Computed values

La2BiSbO8 in I-4 / DFT-PBEsol / harmonic average of the effective mass of holes over crystal directions: 3.291 m_0
Cs2Ca2H2ClF3 in Fmmm / DFT-r2SCAN / harmonic average of the effective mass of holes over crystal directions: 1.003 m_0 / modulus of rigidity (Hill average): 23.39 GPa / Young's modulus (Voigt–Reuss–Hill average): 57.91 GPa / polycrystalline Poisson's ratio ν (Hill average): 0.238 / isotropic aggregate V_P: 4.434 km s⁻¹ / transverse elastic wave velocity in the polycrystal: 2.600 km s⁻¹
Rb4CdP2 in R-3m / r2SCAN+D3(BJ) / harmonic average of the effective mass of holes over crystal directions: 2.173 m_0
In2SiS3 in P-1, 2D slab, 1 ML / rVV10 / harmonic average of the effective mass of holes over crystal directions: 1.698 m_0
CrS2 in R3m, sheet, 3 layers / r2SCAN+D3(BJ) / harmonic average of the effective mass of holes over crystal directions: 1.817 m_0
Pb2SeO4F2 in C2/c / r2SCAN+rVV10 / harmonic average of the effective mass of holes over crystal directions: 1.216 m_0
LuSc3H4O4Se4 in Cm / AM05 / harmonic average of the effective mass of holes over crystal directions: 0.639 m_0
Na4H4Cl5F3 in Cm / DFT (LDA) (remark: doubtful) / harmonic average of the effective mass of holes over crystal directions: 2.157 m_0
InGaAl3Sb5 in Imm2 / mBEEF / harmonic average of the effective mass of holes over crystal directions: 0.148 m_0
MoInO4 in Cmmm / HISS / harmonic average of the effective mass of holes over crystal directions: 1.328 m_0 / largest on-site spin moment: 0.643 μB
Rb3Lu2ScPo6 in C2/m / DFT-r2SCAN / harmonic average of the effective mass of holes over crystal directions: 0.244 m_0 / modulus of rigidity (Hill average): 17.04 GPa / Young's modulus (Voigt–Reuss–Hill average): 42.43 GPa / mixing enthalpy with respect to R-3m RbScPo2 and R-3m RbLuPo2: 1.666 meV per atom / polycrystalline Poisson's ratio ν (Hill average): 0.245 / isotropic aggregate V_P: 2.707 km s⁻¹
ZrSn2S2Se4 in C2/m / r2SCAN+D3(BJ) (remark: doubtful) / harmonic average of the effective mass of holes over crystal directions: 0.391 m_0
ordered Hg0.2Zn0.8Te in Imm2 / DFT-PBEsol / harmonic average of the effective mass of holes over crystal directions: 0.151 m_0 / modulus of rigidity (Hill average): 21.68 GPa / Young's modulus (Voigt–Reuss–Hill average): 56.58 GPa / polycrystalline Poisson's ratio ν (Hill average): 0.305 / isotropic aggregate V_P: 3.507 km s⁻¹
ordered Si0.5Ge0.5C in Pmn21 / N12 / harmonic average of the effective mass of holes over crystal directions: 0.630 m_0 / modulus of rigidity (Hill average): 141.4 GPa / Young's modulus (Voigt–Reuss–Hill average): 342.3 GPa / mixing enthalpy with respect to P42/mnm SiC and P42/mnm GeC: 19.94 meV per atom / polycrystalline Poisson's ratio ν (Hill average): 0.210 / Vickers hardness (empirical model): 21.35 GPa
BiSbV2O8 in Pnc2 / DFT-PBEsol (remark: doubtful: two programs disagree under PBEsol) / harmonic average of the effective mass of holes over crystal directions: 1.263 m_0
Cu2MoSe4 in I-42m, sheet, 3 layers / optPBE-vdW / harmonic average of the effective mass of holes over crystal directions: 0.647 m_0